Calculated properties

With DFT (PBEsol), we obtain for solute Sb in host Ag (T = 400 °C, −1.5 GPa applied) (remark: positive pressure is hydrostatic tension) a solute relaxation volume Ω_rel of 6.74 Å3 and an attempt rate of 2.10 THz.

With LDA, we obtain for Cd in Ag at 450 °C and +0.4 GPa (remark: positive pressure is hydrostatic tension) a solute relaxation volume Ω_rel of 2.52 Å3, an attempt rate of 1.91 THz, an activation energy of diffusion of the solute of 1.87 eV and a log₁₀ solute diffusivity (cm²/s) of -14.89.

With DFT (PBEsol), we obtain for solute Cd in host Cu (T = 385 °C, −1.5 GPa applied) (remark: positive pressure is hydrostatic tension) a solute relaxation volume Ω_rel of 7.89 Å3 and an attempt rate of 3.28 THz.

Calculations on Pb in Cu at 400 °C and −0.5 GPa with LDA (remark: positive pressure is hydrostatic tension) yield a solute relaxation volume Ω_rel of 13.6 Å3, an attempt rate of 2.23 THz, an activation energy of diffusion of the solute of 1.58 eV and a log₁₀ solute diffusivity (cm²/s) of -13.90.